| crystal | case | theory | remark | log10 of the uptake rate on oxidised TiN over that on SiOCH at 250 °C | log10 of the uptake rate on oxidised TiN over that on SiOCH at 350 °C |
|---|---|---|---|---|---|
| TiN(111), with a full layer of O in the places of the next N, and H on one O in three versus methylated amorphous SiO2 (a model of SiOCH), with 2.8 Si-CH3 and 1.4 OH per nm² | initial uptake of bis(ethylcyclopentadienyl)ruthenium after the inhibitor (dimethylamino)trimethylsilane (100 Pa; a full layer wherever it stays), precursor at 10 Pa | transition-state theory on optB88-vdW//r2SCAN+rVV10 (no better than guessing on published processes) | r2SCAN+rVV10 missed its lab check on sticking probabilities; first steps on ideal surfaces, not a film's selectivity; one patch of a glass that a learned potential made; the slab may have a lower form; this approach missed its lab check on selectivity; uptake on oxidised TiN is rough | 8.9 | 6.8 |